Simulation summary

According to DFT-PBEsol, W6Mo (Fmmm) has a ΔE$_f$ of 0.0 eV per atom.
At the r²SCAN+rVV10 level, S5 Se3 Ta2 W2 (P3m1, trigonal) (remark: doubtful: it includes the strain energy of another functional's geometry) shows a ΔE$_f$ of -1.0 eV per atom.
According to DFT (LDA), PtNiCu2Al4 (Pmmm) (remark: doubtful: it includes the strain energy of another functional's geometry) has a ΔE$_f$ of -0.5 eV per atom.
At the DFT-r2SCAN level, In1 Lu3 O6 (Pm, monoclinic) shows a ΔE$_f$ of -3.3 eV per atom.
According to WC, Co2 Ni1 Ru1 Si4 (R$\bar{3}$m, rhombohedral) (remark: doubtful: it includes the strain energy of another functional's geometry) has a ΔE$_f$ of -0.5 eV per atom.
According to MACE-MPA-0 (machine-learned potential), S5 Ta2 (Pbam, orthorhombic) has a ΔE$_f$ of -0.6 eV per atom.
According to DFT-r2SCAN, Ge1 Pd1 Pt1 Si1 (Pmn2$_1$, orthorhombic) (remark: doubtful: it includes the strain energy of another functional's geometry) has a ΔE$_f$ of -0.5 eV per atom.
According to revTPSS, Li2TaNbO6 (Fm-3m) has a ΔE$_f$ of -2.4 eV per atom.
At the SevenNet-l3i5 (machine-learned potential) level, Ba1 O6 Sc2 Zr1 (R32, rhombohedral) shows a ΔE$_f$ of -3.2 eV per atom.
According to DFT-PBEsol, titanium dioxide (TiO$_2$) (P3$_2$21, trigonal) has a ΔE$_f$ of -3.0 eV per atom. Experiment gives TiO2 (phase not stated) a formation enthalpy of -944.7 kJ/mol, or -3.264 eV/atom (298 K).
According to rev-vdW-DF2, Ge1 Sb8 Sn1 Te14 (P2/m, monoclinic) has a ΔE$_f$ of -0.1 eV per atom.
According to DFT-r2SCAN, Cl2 Li5 P1 S4 (Amm2, orthorhombic) has a ΔE$_f$ of -1.4 eV per atom.
At the DFT-PBEsol level, Cd3 Pb1 S2 Se2 (Cm, monoclinic) shows a ΔE$_f$ of -0.5 eV per atom.
According to PBE+U, O8 Tl1 V4 (P1, triclinic) has a ΔE$_f$ of -2.3 eV per atom.
According to DFT-PBE, Cr1 Mo1 O6 (P2$_1$/m, monoclinic) (remark: doubtful: it includes the strain energy of another functional's geometry) has a ΔE$_f$ of -1.7 eV per atom.
According to PBE+D4, Ga2Al2PAs3 (Cm) (remark: doubtful: it includes the strain energy of another functional's geometry) has a ΔE$_f$ of -0.4 eV per atom.
According to revPBE, Cd5 Se1 Te4 (C2/m, monoclinic) has a ΔE$_f$ of -0.3 eV per atom.
At the DFT-r2SCAN level, bismuth scandate (BiScO$_3$) (R3c, rhombohedral) shows a ΔE$_f$ of -2.6 eV per atom.
According to DFT-PBE, Ca2 Cl2 Cr1 O2 (I4/mmm, tetragonal) (remark: not the ground state) has a ΔE$_f$ of -2.4 eV per atom.
At the DFT-PBEsol level, Al5 Cu3 Hg1 Mn3 (P4mm, tetragonal) shows a ΔE$_f$ of -0.2 eV per atom.
At the rSCAN level, Mo1 Te4 W1 (P$\bar{6}$m2, hexagonal) (remark: doubtful: it includes the strain energy of another functional's geometry) shows a ΔE$_f$ of -0.2 eV per atom.
At the DFT-PBE level, C2 Cr1 Hf1 (R$\bar{3}$m, rhombohedral) shows a ΔE$_f$ of -0.4 eV per atom.
According to SCAN, PZT 50/50 (Pb$_2$ZrTiO$_6$) (P4mm, tetragonal) (remark: doubtful: it includes the strain energy of another functional's geometry) has a ΔE$_f$ of -2.7 eV per atom.
At the DFT-PBE level, Ti$_5$Al$_2$C$_3$ MAX phase (remark: doubtful: it includes the strain energy of another functional's geometry) shows a ΔE$_f$ of -0.8 eV per atom.